[DFT-r2SCAN] (10-10) ReO3 surface (P6/mmm), 6.2 Å thick film: mean distance to the nearest neighbour = 1.949 Å, distance between the film's outermost nuclei = 5.152 Å, shortest distance between two atoms = 1.861 Å
[DFT-PBEsol] (10-10) Ti2NiAl3 surface (P6_3/mmc), 13.2 Å thick film: mean distance to the nearest neighbour = 2.565 Å, distance between the film's outermost nuclei = 12.04 Å, shortest distance between two atoms = 2.431 Å
[DFT-r2SCAN] (101) Ti2Ni2Ga surface (P4/mbm), 9.6 Å thick film: mean distance to the nearest neighbour = 2.394 Å, distance between the film's outermost nuclei = 8.971 Å, shortest distance between two atoms = 2.273 Å
[DFT-r2SCAN] YNi2Ge (P63/mmc), (10-10) surface, 10.5 Å film: mean distance to the nearest neighbour = 2.460 Å, distance between the film's outermost nuclei = 8.914 Å, shortest distance between two atoms = 2.362 Å
[DFT-r2SCAN] (110) Ta5Cu surface (C2/m), 6.4 Å thick film: mean distance to the nearest neighbour = 2.696 Å, distance between the film's outermost nuclei = 4.803 Å, shortest distance between two atoms = 2.659 Å
[DFT-r2SCAN] (100) Sr2GaSbP surface (P2_1/m), 13.9 Å thick film: mean distance to the nearest neighbour = 2.654 Å, distance between the film's outermost nuclei = 11.92 Å, shortest distance between two atoms = 2.291 Å
[DFT-r2SCAN] (010) Mg5Rh6Bi surface (Cmmm), 13.2 Å thick film: mean distance to the nearest neighbour = 2.670 Å, distance between the film's outermost nuclei = 11.41 Å, shortest distance between two atoms = 2.620 Å
[DFT-PBEsol] (110) HfFeRhAl surface (F-43m), 8.6 Å thick film: mean distance to the nearest neighbour = 2.578 Å, distance between the film's outermost nuclei = 6.578 Å, shortest distance between two atoms = 2.535 Å
[DFT-HSE06] (100) Rb2MgClBr3 surface (Immm), 12.5 Å thick film: mean distance to the nearest neighbour = 2.841 Å, distance between the film's outermost nuclei = 10.67 Å, shortest distance between two atoms = 2.416 Å
[DFT-r2SCAN] La6P5S (C2/m), (010) surface, 6.3 Å film: mean distance to the nearest neighbour = 2.951 Å, distance between the film's outermost nuclei = 4.148 Å, shortest distance between two atoms = 2.921 Å
[DFT-r2SCAN] (11-20) Be2Hf surface (P6/mmm), 5.7 Å thick film: mean distance to the nearest neighbour = 2.316 Å, distance between the film's outermost nuclei = 3.709 Å, shortest distance between two atoms = 2.155 Å
[DFT-PBEsol] Sr2PdIn2, film, in (001) orientation,, film thickness ~11 Å, plane indexed on the ordered lattice, Ga replacing the outermost In atoms: mean distance to the nearest neighbour = 2.811 Å, height between the outermost atoms = 8.182 Å, distance from a replaced site to the nearest atom of the rest of the film = 2.469 Å
[DFT-HSE06] (11-20) Pb2SnSeTe2 surface (P3m1), 11.1 Å thick film: mean distance to the nearest neighbour = 2.889 Å, distance between the film's outermost nuclei = 9.130 Å, shortest distance between two atoms = 2.600 Å
[DFT-r2SCAN] (11-20) Zr2O surface (P-3m1), 6.5 Å thick film: mean distance to the nearest neighbour = 2.171 Å, distance between the film's outermost nuclei = 4.735 Å, shortest distance between two atoms = 2.138 Å
[DFT-PBEsol] (010) HfTa5Mn6 surface (Cmmm), 6.5 Å thick film: mean distance to the nearest neighbour = 2.593 Å, distance between the film's outermost nuclei = 4.362 Å, shortest distance between two atoms = 2.553 Å
[DFT-r2SCAN] (100) Au5Ag2Cu surface (I4/mmm), 10.0 Å thick film: mean distance to the nearest neighbour = 2.791 Å, distance between the film's outermost nuclei = 8.223 Å, shortest distance between two atoms = 2.678 Å
[DFT-r2SCAN] LaTiO3 (C2/m), (001) surface, 17.5 Å film: mean distance to the nearest neighbour = 1.993 Å, distance between the film's outermost nuclei = 15.62 Å, shortest distance between two atoms = 1.773 Å
[DFT-HSE06] (110) LiCdBO3 surface (P-1), 4.4 Å thick film: mean distance to the nearest neighbour = 1.589 Å, distance between the film's outermost nuclei = 3.510 Å, shortest distance between two atoms = 1.353 Å
[DFT-r2SCAN] YNi4GaAl2 (R-3m), (11-20) surface, 10.0 Å film: mean distance to the nearest neighbour = 2.427 Å, distance between the film's outermost nuclei = 8.386 Å, shortest distance between two atoms = 2.308 Å
[DFT-r2SCAN] Pt4B (R-3m), (0001) surface, 10.5 Å film: mean distance to the nearest neighbour = 2.285 Å, distance between the film's outermost nuclei = 8.252 Å, shortest distance between two atoms = 2.150 Å
[DFT-PBEsol] Ti4Fe2As3, film, in (010) orientation,, ~11 Å thick ({10-10} of the parent hexagonal lattice), outermost Ti replaced by Hf: mean distance to the nearest neighbour = 2.481 Å, height between the outermost atoms = 10.14 Å, distance from a replaced site to the nearest atom of the rest of the film = 2.770 Å
[DFT-r2SCAN] Ge3SiC (Cm), (010) surface, 7.3 Å film: mean distance to the nearest neighbour = 2.108 Å, distance between the film's outermost nuclei = 6.902 Å, shortest distance between two atoms = 1.783 Å
[DFT-PBEsol] Ag2CrO2, film, in (10-10) orientation,, roughly 10 Å in thickness, outermost Ag sites occupied by Cu: mean distance to the nearest neighbour = 2.013 Å, height between the outermost atoms = 9.037 Å, distance from a replaced site to the nearest atom of the rest of the film = 1.898 Å
[DFT-r2SCAN] SrAuAs (P-6m2), (11-20) surface, 4.4 Å film: mean distance to the nearest neighbour = 2.686 Å, distance between the film's outermost nuclei = 2.335 Å, shortest distance between two atoms = 2.488 Å